Calculated properties

tetragonal (P4mm) PbTiO3(001) sandwiched between short-circuited Pt(001) electrodes, 17 cation planes thick, ending in PbO, fcc Pt strained to fit the film, abrupt single-domain model, with La in place of all the outermost cations at its top interface, polarized toward the top interface
functional: r²SCAN+rVV10
remark: not checked against measurements; carriers spilled into the film in r2SCAN+rVV10, so barriers and fields reflect a pinned band edge, not the interface
out-of-plane electric field E_z inside the film (negative if antiparallel to P): -4.7 MV/cm

NbN (space group P-6m2), Si migration by the vacancy mechanism, on N's site, paired with a vacancy of N
functional: optB86b-vdW on r²SCAN geometries
remark: not checked against measurements
solute–vacancy binding energy (positive = attractive): 0.33 eV

cleavage of the SnBr–Br bond in gas-phase SnBr2
functional: PBE0-D3(BJ)//ωB97X-D3(BJ)
remark: not checked against measurements
bond cleavage energy at 0 K: 3.36 eV

NH2/NH-terminated amorphous Si3N4 (4.3 NH2/nm², 4.3 NH/nm²), reaction N-H* + Ru(dmbd)(CO)3 → N-Ru(CO)3(dmbd·H)* (Ru(dmbd)(CO)3 = tricarbonyl(2,3-dimethylbutadiene)ruthenium), 1.16 nm² supercell
functional: r²SCAN+rVV10
remark: this method missed its lab check on barriers; a lower path may exist; its edge-sharing tetrahedra may be unusually reactive; one patch of a glass that a learned potential made; the slab has a lower form
activation energy E_a referenced to the adsorbed state: 1.93 eV
apparent barrier (transition state vs. separated reactants): 1.14 eV

MoClI⁻ + Cl dissociation channel of electron attachment to an isolated MoCl2I molecule
functional: ωB97M-V//ωB97X-D3(BJ)
remark: not checked against measurements
thermodynamic threshold energy at 0 K: 1.23 eV

low-density amorphous InGaZnO4 (4.75 g/cm³), O atom (neighbours In at 2.11 Å (which has 5 O), In at 2.14 Å (5 O), In at 2.26 Å (5 O)), quenched, defect-free, sample ID 1, 1 eV broadening applied, energy calibrant: measured ZnO peak
functional: r²SCAN with half a core hole
remark: such values missed their lab check; a learned potential made the glass
O K-edge absorption onset at a cross section of 0.25 Mb: 530.65 eV
center of gravity of the O K-edge absorption from 528 to 548 eV: 537.93 eV
E_peak (O K-edge XAS, peak 1 of 2): 532.2 eV
absorption peak position E_peak at the O K edge (peak 2 of 2): 538.3 eV

isolated system of one neutral titanium atom and one neutral tin atom, lowest-energy electronic solution found, head-on encounter, energy as E_CM
functional: scalar-relativistic r²SCAN
remark: not checked against measurements
r_min at 300 eV: 0.845 angstrom
r_min at 1000 eV: 0.607 angstrom
r_min at 3000 eV: 0.4203 angstrom

gaseous Au(OH), name: hydroxogold
functional: ωB97M-V without VV10//ωB97X-D3(BJ)
total dipole moment: 3.27 D